First-principles data

compound & space group & method & calculated band gap E$_{g}$ [eV] \\
\hline
digold trioxide & Fdd2 & HSE06@PBE & 2.42 \\